The (010) surface of VO2 [Cmcm] (10.4 Å film) was studied in HSEsol, where its net magnetic moment μ equals 0.3 Bohr magnetons per atom. Within r2SCAN+SOC, Hf₃CuGa₃ [C2/m] is found to have an average DOS within approximately ±0.4 eV of the Fermi level of 0.528 states/eV per atom.